DFT results

InGaAs2 [Pmm2], Al substituting for In (site 1 of 2), 1 in 6 / DFT-r2SCAN / lattice constant a 4.132 Å / lattice constant b 12.47 Å / lattice constant c 5.830 Å / mean distance from the doped site to its 4 nearest neighbours 2.465 Å / change in volume per atom -1.890 %
tetragonal Y<sub>2</sub>Pt<sub>4</sub>Al<sub>3</sub>Ge [P-4m2, No. 115] / DFT-HSE06 / density of states within about 0.4 eV of the Fermi level 0.338 states/eV per atom
triclinic Sr<sub>5</sub>LuO<sub>12</sub> [P1, No. 1], pair arrangement: intermediate / DFT-r2SCAN (remark: doubtful: it includes the strain energy of another functional's geometry) / interaction energy of the pair (negative for attraction) -0.951 eV
hexagonal PdAg<sub>3</sub> [P6<sub>3</sub>/mmc, No. 194], V<sub>Pd</sub><sup>0</sup>, supercell size: 24 atoms, chemical potential limit: Pd-rich / DFT-r2SCAN / formation energy 1.03 eV
tetragonal Pt<sub>4</sub>PdZn<sub>5</sub> [P4/mmm, No. 123] / PET-MAD-S 1.6 (machine-learned potential) (remark: without LO-TO splitting) / highest zone-center phonon 222 cm⁻¹
Ag2Cu3 [P4/nmm] / DFT-HSE06 (remark: doubtful: it includes the strain energy of another functional's geometry) / formation energy 0.05 eV per atom
(010) orthorhombic plutonium surface [Fddd, No. 70], slab thickness = 12.4 Å / MS-B86bl / density of states within about 0.2 eV of the Fermi level 2.602 states/eV per atom
trigonal MoSi<sub>5</sub>C<sub>6</sub> [P3m1, No. 156], Sb<sub>Si</sub> (site 4 of 5), on 1 of 20 sublattice sites / GFN1-xTB (tight binding) / density of states within about 0.4 eV of the Fermi level 0.197 states/eV per atom
trigonal RbMnO<sub>6</sub>I [P312, No. 149], H<sub>i</sub><sup>0</sup>, 27-site supercell / DFT-r2SCAN / calculated widest gap near the Fermi level 1.172 eV / calculated gap between filled and empty levels 0.877 eV
orthorhombic Au<sub>5</sub>SnAs<sub>2</sub> [Immm, No. 71] / DFT-r2SCAN / density of states within about 0.4 eV of the Fermi level 0.376 states/eV per atom
(110) tetragonal protactinium tetrachloride surface [I4<sub>1</sub>/amd, No. 141], slab thickness = 8.8 Å / DFT-r2SCAN / largest spin moment on one atom 1.241 μB
HfNiGe [Pnma], (010) surface, 9.6 Å film / vdW-DF3-opt2 (remark: doubtful: it includes the strain energy of another functional's geometry) / surface energy 2.43 J/m²
In4Te3S [Pm] / PET-MAD-S 1.6+D3(BJ) (machine-learned potential) (remark: doubtful: it relaxed to a cell whose proportions differ from the given one's by over 8%) / volume 29.5 Å³ per atom
triclinic ScCu<sub>2</sub>Zn<sub>10</sub> [P-1, No. 2], V<sub>Cu</sub><sup>0</sup>, 26-atom cell, μ<sub>i</sub> = μ<sub>i</sub>(pure element) / DFT-HSE06 (remark: doubtful: it includes the strain energy of another functional's geometry) / formation energy 0.91 eV
tetragonal Y<sub>2</sub>MnIr<sub>4</sub>Si<sub>3</sub> [P-4m2, No. 115], V<sub>Y</sub><sup>0</sup>, 30-atom cell, μ<sub>i</sub> = μ<sub>i</sub>(pure element) / DFT-HSE06 (remark: not the ground state; doubtful: it includes the strain energy of another functional's geometry) / formation energy 4.54 eV
cubic Cs<sub>2</sub>RbFeF<sub>6</sub> [Fm-3m, No. 225] / PBEsol+DMFT / largest lasting moment of a d shell in the paramagnet 4.806 μB / largest instantaneous moment of a d shell 4.824 μB